Computed values

formula, symmetry, theory, result
Sc2YSe, R3m, r2SCAN, density of states within about 0.2 eV of the Fermi energy 0.997 states/eV per atom; mean magnitude of the group velocity on the Fermi surface 1.761 10⁵ m/s
Hf3Zr2VN6, P3m1, PBEsol, min. optical phonon freq. at Γ (imag. as negative) 57.47 1/cm
Nb3Ti2Mo2, R-3m, r2SCAN, density of states within about 0.2 eV of the Fermi energy 1.085 states/eV per atom
Ba4TiRuO8, Cmmm, v2-sregTM, largest local spin magnetic moment μ_spin 1.342 μB